{"formula": "reaction Si(CH3)2(N(C(CH3)(NCH3))(CH3))* → Me-amd* + Si(CH3)2* on Cu(111)", "case": "Me-amd: N,N'-dimethylacetamidinate", "xc": "optB88-vdW//rev-vdW-DF2", "remark": "the same calculation in rev-vdW-DF2 missed its lab check", "activation barrier from the adsorbed reactant [eV]": 0.67}
{"formula": "neutral Ge–O bond hydrolysis in GeCl(OH)₂–OGeH₃ (GeO₂ cluster model) in water", "case": "associative mechanism, in pure water, 3 extra water molecules treated explicitly", "xc": "r2SCAN-D4/SMD//B3LYP-D4", "remark": "this method missed its lab check; the change with temperature is unreliable", "log10 of the Eyring rate per bond in s⁻¹ (80 °C, in pure water)": 7.7, "log10 of the Eyring rate per bond in s⁻¹ (160 °C, in pure water)": 7.1}
{"formula": "(OH)_Se substitutional defect in an isolated InSe monolayer", "xc": "r2SCAN+rVV10", "most stable charge with Fermi level in mid gap [e]": 1}
{"formula": "the reaction Ru(CH3)Cp(CO)2(g) + 8 CH3CH(CH3)OH(g) → Ru(s) + 8 CH3C(CH2)OH(g) + 2 CO(g) + 6 CH4(g)", "xc": "optB88-vdW//rev-vdW-DF2", "remark": "this method missed its lab check, putting depositions too far uphill", "electronic reaction energy [eV]": 4.49, "reaction free energy with each gas at 1 bar (200 °C) [eV]": -1.20, "reaction free energy with each gas at 1 bar (300 °C) [eV]": -2.24, "reaction free energy with each gas at 1 bar (400 °C) [eV]": -3.27}
{"formula": "organosilicate glass (SiCOH) with CH3/Si = 1/3 (Si₃₀C₁₀O₅₅H₃₀ model)", "case": "one NH3 molecule, bottleneck geometry for a single cell: centre to nearest atom of the empty glass 0.9 Å, ring composition 10 Si and 10 O, shortest guest–glass separation H···O 2.10 Å", "xc": "transition-state theory on r2SCAN+rVV10", "remark": "not checked against measurements; the glass is a bond-switching model; may hold only below about 10^5 Pa; a lower path may be missing; uncertain by an order of magnitude or more; a real film may be far more permeable", "log10 of the permeability in mol/(m s Pa) (that cell's, dilute gas, 25 °C)": -21.9}
{"formula": "cleavage by aqueous HF of the Si-O bond of the SiF₂-O unit in cyclic SiF₂O(SiH₂O) (a model cluster for strained SiO₂)", "case": "associative pathway, 3 additional explicit waters, etchant concentration 1 mol/L", "xc": "PBE0-D3(BJ)/SMD//B3LYP-D4", "remark": "this method missed its lab check; rough, as its top isn't a saddle", "Gibbs energy barrier at 25 °C (largest rise from the reactants or any minimum reached first) [kJ/mol]": 45.3, "log10 of the Eyring rate per bond in s⁻¹ (25 °C, 1 mol/L of etchant)": 4.9}
{"formula": "Si–H bond-breaking reaction of SiH(GeH₃)₂–H, a cluster model for SiGe, with OH⁻(aq)", "case": "associative pathway, 3 additional explicit waters, etchant concentration 1 mol/L", "xc": "DLPNO-CCSD(T)/CBS//B3LYP-D4 plus ωB97M-V/SMD solvation", "remark": "this method missed its lab check", "Gibbs energy barrier at 25 °C (largest rise from the reactants or any minimum reached first) [kJ/mol]": 80.7, "log10 of the Eyring rate per bond in s⁻¹ (25 °C, 1 mol/L of etchant)": -1.3}
{"formula": "Mo₅Si₃", "sg": "I4/mcm, No. 140", "case": "Cl incorporated on the Si sublattice, Si (4a) site", "xc": "LAK + defect scattering theory", "remark": "not checked against measurements; may not be converged with the cell's size; another form has nearly the same energy", "residual resistivity in the dilute limit (averaged over directions) [μΩ cm per at.%]": 15.7}
{"formula": "a-SiO₂ with an OH site density of 4.1 sites/nm²", "case": "reaction O-H* + Ru(chd)(CO)3 → O-Ru(CO)3(chd·H)* (Ru(chd)(CO)3 = tricarbonyl(1,3-cyclohexadiene)ruthenium) at a full inhibitor layer of acetic acid (bound by AcOH + OH* → C2H3O2* + H2O; 3.4 per nm²), 1.45 nm² supercell", "xc": "r2SCAN+rVV10", "remark": "one patch of a glass that a learned potential made; the slab has a lower form", "Bader charge of the reacting O atom at the transition state [e]": -1.46, "Bader charge of the reacting H atom at the transition state [e]": 0.40, "Bader charge of the reacting Ru atom at the transition state [e]": 0.95, "Bader charge of the reacting C atom at the transition state [e]": -0.28}
{"formula": "amorphous WO3 with 4.1 OH per nm² (a model of tungsten's native oxide)", "case": "reaction O-H* + RuO4 → O-RuO3(OH)*, 1.46 nm² cell", "xc": "optB88-vdW//r2SCAN+rVV10", "remark": "r2SCAN+rVV10 missed its lab check on barriers; a lower path may exist; one patch of a glass that a learned potential made", "activation barrier (from the adsorbed state) [eV]": 1.25, "transition-state energy (relative to the separated reactants) [eV]": 0.55}
{"formula": "substrate-free 1L 2H-MoS₂ with one Sn adatom", "xc": "HSE06", "remark": "not checked against measurements", "formation energy when neutral (from α-Sn) [eV]": 2.39}
{"formula": "(100)-oriented orthorhombic HfO₂ on amorphous SiO₂", "case": "O atom (bonded to 2 Hf at 1.93 to 1.95 Å with an angle of 118°; 0.4 Å into the orthorhombic HfO2 from the interface) in a stack", "xc": "r2SCAN ΔSCF on HSE06 geometries", "remark": "atoms' shifts narrowly missed their lab check; one small model of the interface", "core-level O 1s binding-energy shift (relative to the mean line inside the orthorhombic HfO2) [eV]": -0.71}